Calculations on the Hf-F pair (Hf_{Si}–F_{i}) in quartz (O2Si) (P3_221) (total spin moment of 0 μB in the +1 charge state and 1 μB in the 0 charge state, with a metastable structure in the 0 charge state) with DD-r2SCAN (remark: it has rearranged away from the named sites; the same atoms are lower as another defect; a lower electronic state was found; one vibration describes it poorly; such values missed their lab check) yield a Huang Rhys factor (charge +1, from the geometry of charge 0) of 130, an effective phonon energy (charge +1, along the +1/0 configuration coordinate) of 25 meV, a Huang Rhys factor (charge 0, from the geometry of charge +1) of 270 and an effective phonon energy (charge 0, along the +1/0 configuration coordinate) of 28 meV.
With HISS, we obtain for the H-O pair (H_{i}–O_{i}) in bixbyite In2O3 (total spin moment of 0 μB in the +1 charge state and 1 μB in the 0 charge state, with a metastable structure in the +1 charge state) (remark: a lower electronic state was found; one charge is never the lowest (negative U); one vibration describes it poorly; such values missed their lab check) a Huang Rhys factor (charge +1, from the geometry of charge 0) of 69, an effective phonon energy (charge +1, along the +1/0 configuration coordinate) of 47 meV and an effective phonon energy (charge 0, along the +1/0 configuration coordinate) of 36 meV.
Calculations on a substitutional Zn impurity at the Hf site (Zn_{Hf}) in ordered Hf0.5Zr0.5O2 (Pc) (spin-polarized, total moment 0 μB at charge state 0 and 1 μB at charge state -1) with HISS (remark: a lower electronic state was found; one charge is never the lowest (negative U); one vibration describes it poorly; from an extrapolated curve; such values missed their lab check) yield a Huang Rhys factor (charge -1, from the geometry of charge 0) of 130.
Calculations on a H interstitial (H_{i}) in magnesium oxide (MgO) (spin-polarized, total moment 0 μB at charge state +1 and 1 μB at charge state 0) with DD-r2SCAN (remark: one charge is never the lowest (negative U); one vibration describes it poorly; such values missed their lab check) yield a Huang Rhys factor (charge +1, from the geometry of charge 0) of 22, an effective phonon energy (charge +1, along the +1/0 configuration coordinate) of 222 meV, an effective phonon energy (charge 0, along the +1/0 configuration coordinate) of 66 meV and an emission width at 0 K (hole capture at charge 0) of 0.67 eV.
Calculations on P on Si's site next to a vacancy of N in beta-Si3N4 (P63/m) (on the N site with 3 Si neighbours at a mean 1.74 Å, net spin 0 μB at charge +2 and 1 μB at charge +1) with DD-r2SCAN (remark: one charge is never the lowest (negative U); one vibration describes it poorly; such values missed their lab check) yield a Huang Rhys factor (charge +2, from the geometry of charge +1) of 39, an effective phonon energy (charge +2, along the +2/+1 configuration coordinate) of 47 meV, a Huang Rhys factor (charge +1, from the geometry of charge +2) of 27, an effective phonon energy (charge +1, along the +2/+1 configuration coordinate) of 32 meV and an emission width at 0 K (electron capture at charge +2) of 0.41 eV.
Calculations on a substitutional Zn impurity at the Ti site (Zn_{Ti}) in antiferrodistortive O3SrTi (spin-polarized, total moment 0 μB at charge state 0 and 1 μB at charge state -1) with DD-r2SCAN (remark: one charge is never the lowest (negative U); one vibration describes it poorly; depends on the cell's size; may include a distortion of the host itself; from an extrapolated curve; such values missed their lab check) yield a Huang Rhys factor (charge 0, from the geometry of charge -1) of 48 and a Huang Rhys factor (charge -1, from the geometry of charge 0) of 140.
With HSE06, we obtain for the Zn-vacancy pair (Zn_{Ga}–Vac_{Ga}) in gallium arsenide (GaAs) (spin-polarized, total moment 2 μB at charge state 0 and 1 μB at charge state -1) (remark: the same atoms are lower as another defect; it has rearranged away from the named sites; one vibration describes it poorly; such values missed their lab check) a Huang Rhys factor (charge 0, from the geometry of charge -1) of 37, an effective phonon energy (charge 0, along the 0/-1 configuration coordinate) of 12 meV, a Huang Rhys factor (charge -1, from the geometry of charge 0) of 40, an effective phonon energy (charge -1, along the 0/-1 configuration coordinate) of 14 meV and an emission width at 0 K (electron capture at charge 0) of 0.07 eV.
Calculations on a vacancy of Ge in α-quartz GeO2 (P3121) (net spin 1 μB at charge -1 and 0 μB at charge -2, in a metastable form at charge -1) with DD-r2SCAN (remark: one charge is never the lowest (negative U); one vibration describes it poorly; such values missed their lab check) yield a Huang Rhys factor (charge -1, from the geometry of charge -2) of 99, an effective phonon energy (charge -1, along the -1/-2 configuration coordinate) of 22 meV, a Huang Rhys factor (charge -2, from the geometry of charge -1) of 35, an effective phonon energy (charge -2, along the -1/-2 configuration coordinate) of 49 meV and an emission width at 0 K (electron capture at charge -1) of 0.42 eV.
Calculations on a substitutional As impurity at the O site (As_{O}) in baddeleyite (O2Zr) (on O bonded to 4 Zr at 2.21 Å on average, magnetization 0 μB per cell at charge +5 and 1 μB per cell at charge +4, not the lowest-energy form at charge +5) with HISS (remark: it has rearranged away from the named sites; one charge is never the lowest (negative U); an unsure charge correction; one vibration describes it poorly; such values missed their lab check) yield a Huang Rhys factor (charge +5, from the geometry of charge +4) of 59, an effective phonon energy (charge +5, along the +5/+4 configuration coordinate) of 28 meV, a Huang Rhys factor (charge +4, from the geometry of charge +5) of 110 and an effective phonon energy (charge +4, along the +5/+4 configuration coordinate) of 25 meV.
Calculations on a W interstitial (W_{i}) in α-Al2O3 (spin-polarized, total moment 0 μB at charge state 0 and 1 μB at charge state -1) with HSE06 (remark: a lower electronic state was found; one charge is never the lowest (negative U); one vibration describes it poorly; from an extrapolated curve; such values missed their lab check) yield a Huang Rhys factor (charge -1, from the geometry of charge 0) of 47.
With HSE06, we obtain for a substitutional Sb impurity at the Zn site (Sb_{Zn}) in zinc telluride (ZnTe) (spin-polarized, total moment 1 μB at charge state 0 and 0 μB at charge state -1) (remark: one vibration describes it poorly; such values missed their lab check) a Huang Rhys factor (charge 0, from the geometry of charge -1) of 55, an effective phonon energy (charge 0, along the 0/-1 configuration coordinate) of 13 meV, a Huang Rhys factor (charge -1, from the geometry of charge 0) of 34, an effective phonon energy (charge -1, along the 0/-1 configuration coordinate) of 12 meV, an emission width at 0 K (electron capture at charge 0) of 0.08 eV and an emission width at 0 K (hole capture at charge -1) of 0.11 eV.
Calculations on the vacancy-H pair (Vac_{Hf}–H_{i}) in monoclinic HfO2 (P2_1/c) (total spin moment of 0 μB in the +1 charge state and 1 μB in the 0 charge state, with a metastable structure in the 0 charge state) with r2SCAN (remark: one vibration describes it poorly; from an extrapolated curve; such values missed their lab check) yield a Huang Rhys factor (charge +1, from the geometry of charge 0) of 28.
With DD-r2SCAN, we obtain for a substitutional Fe impurity at the La site (Fe_{La}) in A-type La2O3 (spin-polarized, total moment 4 μB at charge state -1 and 3 μB at charge state -2) (remark: it has rearranged away from the named sites; one vibration describes it poorly; from an extrapolated curve; such values missed their lab check) a Huang Rhys factor (charge -2, from the geometry of charge -1) of 68.
Calculations on a substitutional P impurity at the Si site (P_{Si}) in zircon (O4SiZr) (total spin moment of 1 μB in the 0 charge state and 0 μB in the -1 charge state, with a metastable structure in the 0 charge state) with DD-r2SCAN (remark: one charge is never the lowest (negative U); it has rearranged away from the named sites; a lower electronic state was found; one vibration describes it poorly; such values missed their lab check) yield a Huang Rhys factor (charge 0, from the geometry of charge -1) of 39, an effective phonon energy (charge 0, along the 0/-1 configuration coordinate) of 74 meV, a Huang Rhys factor (charge -1, from the geometry of charge 0) of 40, an effective phonon energy (charge -1, along the 0/-1 configuration coordinate) of 54 meV and an emission width at 0 K (hole capture at charge -1) of 0.57 eV.
Calculations on the N-Si pair (N_{O}–Si_{Ga}) in indium gallium zinc oxide (InGaZnO4) (P2/m) (cations ordered, O site, first shell of 2 Ga + 2 Zn with mean distance 2.03 Å, m_tot = 0 μB at q = +2 and 1 μB at q = +1, metastable (not lowest-energy) state at q = +2) with DD-r2SCAN (remark: a lower electronic state was found; one vibration describes it poorly; such values missed their lab check) yield a Huang Rhys factor (charge +2, from the geometry of charge +1) of 29, an effective phonon energy (charge +2, along the +2/+1 configuration coordinate) of 44 meV and an effective phonon energy (charge +1, along the +2/+1 configuration coordinate) of 32 meV.
Calculations on the Bi-P pair (Bi_{Ge}–P_{Ge}) in Ge (spin-polarized, total moment 1 μB at charge state +1 and 0 μB at charge state 0) with HSE06 (remark: one charge is never the lowest (negative U); it has rearranged away from the named sites; one vibration describes it poorly; from an extrapolated curve; such values missed their lab check) yield a Huang Rhys factor (charge +1, from the geometry of charge 0) of 44 and a Huang Rhys factor (charge 0, from the geometry of charge +1) of 29.